{"formula": "WMo3", "sg": "P4/mmm", "case": "(100) surface, ending in half a plane of Mo over WMo", "xc": "DFT-r2SCAN", "work function [eV]": 3.76}
{"formula": "C15 LaIr₂", "case": "(110)-oriented surface, terminated by Ir over LaIr", "xc": "DFT-r2SCAN", "work function [eV]": 4.13}
{"formula": "Al1 As1 O1 V1", "sg": "P4/nmm, tetragonal", "case": "(110)-oriented surface, terminated by half a layer of AlAs over VO", "xc": "DFT-r2SCAN", "work function [eV]": 4.83}
{"formula": "Nb2 O8 Zn1 Zr1", "sg": "P2, monoclinic", "case": "Al_Zr", "xc": "r²SCAN with HSE06 band edges", "remark": "further charges may be stable", "number of unpaired electrons (q = +1)": 0.00, "number of unpaired electrons (q = 0)": 1, "number of unpaired electrons (q = -1)": 0.00}